Calculated properties

[MACE-MPA-0 (machine-learned potential)] Ba4Bi2O [#11], neutral vacancy on the bismuth sublattice (8-fold site), 28-atom supercell, referenced to the pure elements: E_f = 2.56 eV
[r2SCAN+D3(BJ)] W2MoVS8 [#44], neutral vacancy on the sulfur sublattice (site 4 of 4), 24-atom supercell: density of states N(E) averaged over approximately EF ± 0.4 eV = 0.220 states/eV per atom, DOS spin polarization near EF = -9.60 %, total magnetic moment per cell = 1.306 μB, maximum atom-resolved spin moment = 0.773 μB
[DFT (r2SCAN)] ZrTiNbSb [#139]: formation energy = -0.40 eV per atom
[DFT (PBEsol)] perovskite YTiO3 [#62], nitrogen on the oxygen site (4-fold site), substitution level 1/24 (remark: doubtful: the moment doesn't fit the electron count, so bands are partly filled on this k-mesh): density of states N(E) averaged over approximately EF ± 0.4 eV = 0.421 states/eV per atom, DOS spin polarization near EF = 52.05 %, total magnetic moment per cell = 6.678 μB, maximum atom-resolved spin moment = 0.605 μB
[hybrid DFT (HSE06)] Sr4SbAsBr2 [#11]: formation energy = -1.70 eV per atom
[mBEEF] Rh7Pt2 (0001) surface [#162], d_slab = 13.2 Å: work function Φ = 5.18 eV
[DFT (r2SCAN)] SrAgVO4 [#11], neutral vacancy on the silver sublattice, 28-atom supercell: total magnetic moment per cell = 0.997 μB, maximum atom-resolved spin moment = 0.197 μB
[rVV10] MgSb4Te7 [#164], lead on the antimony site (site 2 of 2), substitution level 1/12: computed gap between the highest occupied and lowest unoccupied levels = 0.000 eV
[r2SCAN+rVV10] SrCoSi (100) surface [#129], d_slab = 3.9 Å: work function Φ = 3.82 eV
[r2SCAN+SOC] HfPdZn4 [#123], neutral vacancy on the zinc sublattice (13-fold site), 24-atom supercell, referenced to the pure elements: E_f = 1.37 eV
[PET-OMat-S+D3(BJ) (machine-learned potential)] CaSrZnBi2 [Cmc21]: V/N = 31.3 Å^3/atom
[optPBE-vdW] La3Ir2PtSn3 [#157], gallium on the tin site, substitution level 1/9 (remark: doubtful: it includes the strain energy of another functional's geometry): ΔE_sub = 0.21 eV